First-principles data

The (10-11) surface of Zr5Sb3S [P63/mcm] was studied in PBEsol, where its surface energy equals 1.3 J/m2.

Within r2SCAN, the (001) surface of TiB [Pnma] is found to have a surface energy of 3.0 J/m2.

Within r2SCAN, the (001) surface of SrCaMgTeO6 [Pc] is found to have a surface energy of 1.4 J/m2.

Within r2SCAN, Cd3GaO4(1 2 0) [Pmn2_1] is found to have a surface energy of 0.7 J/m2.

Pd5Pt3(20-25) [R-3m] was studied in r2SCAN, where its surface energy equals 1.9 J/m2.

Within r2SCAN+rVV10, a (1 0 0)-oriented surface of NaNbO3 (phase Q) is found to have a surface energy of 1.0 J/m2.

Within r2SCAN, Nb5Si4(1 1 0) [P4_12_12] is found to have a surface energy of 1.7 J/m2.

Within r2SCAN, ScNiC2(1 1 0) [P4/nmm] (no spin) is found to have a surface energy of 1.4 J/m2.

ordered Ba0.6875Sr0.25Ca0.0625O(1 0 0) [I4/mmm] was studied in r2SCAN, where its surface energy equals 0.4 J/m2.

DyRhO3(1 0 1) [Pnma] was studied in r2SCAN (remark: may be polar), where its surface energy equals 2.0 J/m2.

Within r2SCAN, YMg2Au3(0001) [P-3m1] is found to have a surface energy of 1.0 J/m2.

Pd3Te8(10-10) [R-3] was studied in r2SCAN+rVV10, where its surface energy equals 0.5 J/m2.

Within r2SCAN, MgZrBi(0 0 1) [P4/nmm] is found to have a surface energy of 0.5 J/m2.

The (210) surface of BaZn11 [I41/amd] was studied in r2SCAN, where its surface energy equals 1.0 J/m2.

Cr3Si-type Mo3Os(2 1 0) was studied in r2SCAN+rVV10, where its surface energy equals 3.5 J/m2.

Within r2SCAN, Au5InSi(1 1 3) [P4/mmm] is found to have a surface energy of 0.7 J/m2.

ZnAlSbTe(01-15) [R3m] was studied in r2SCAN (remark: may be polar), where its surface energy equals 0.7 J/m2.

Within r2SCAN, CaZn2P2(10-11) [P-3m1] is found to have a surface energy of 0.6 J/m2.

The (11-3) surface of Cd2TeS [Cm] was studied in r2SCAN+rVV10, where its surface energy equals 0.4 J/m2.

Within r2SCAN, cubic FeS2(1 0 0) (no spin) is found to have a surface energy of 1.2 J/m2.

The (010) surface of In7WSe20 [P1] was studied in r2SCAN+rVV10, where its surface energy equals 0.2 J/m2.

Nb3Mo2Ru(1 1 6) [P4/mmm] was studied in r2SCAN, where its surface energy equals 2.9 J/m2.

β-Ta2N(10-10) was studied in r2SCAN, where its surface energy equals 3.0 J/m2.

Pd16S7(1 1 0) [I-43m] was studied in r2SCAN, where its surface energy equals 1.1 J/m2.